Compound; Symmetry; Method; Result
Y2SnGe2; P4/mbm; r²SCAN; "Ge 4s orbital occupancy per atom 1.4; mean energy of the filled germanium 4s states measured from the Fermi level -8.96 eV; Ge 4p orbital occupancy per atom 2.9; mean energy of the filled germanium 4p states measured from the Fermi level -3.23 eV"
Ca2Pt4Al3Si; P-4m2; r²SCAN; "Pt 5d orbital occupancy per atom 9.1; mean energy of the filled platinum 5d states measured from the Fermi level -4.09 eV; Al 3p orbital occupancy per atom 2.3; mean energy of the filled aluminum 3p states measured from the Fermi level -3.57 eV; Si 3p orbital occupancy per atom 3.0; mean energy of the filled silicon 3p states measured from the Fermi level -3.90 eV"